[PET-OMAD-S (machine-learned potential)] MoIrCu4 in F-43m: formation enthalpy = 0.09 eV/atom
[r²SCAN+rVV10] Sn5S3Te2 in Immm, no. 71: formation enthalpy = -0.37 eV/atom
[LAK] VAlF5 in Immm, no. 71 (remark: doubtful: it includes the strain energy of another functional's geometry): formation enthalpy = -3.64 eV/atom
[r²SCAN] CsRbO2 in C2/c, no. 15: formation enthalpy = -1.16 eV/atom
[GGA-PBEsol] FeCo2Pt3 in Cm, no. 8: formation enthalpy = -0.02 eV/atom
[rMS-RPBEl] CaCuAs in P4/nmm, no. 129: formation enthalpy = -0.72 eV/atom
[OFR2] Pt2SiGe2 in R3m, no. 160 (remark: doubtful: it includes the strain energy of another functional's geometry): formation enthalpy = 0.08 eV/atom
[r²SCAN] TbPtAs in F-43m, no. 216: formation enthalpy = -1.29 eV/atom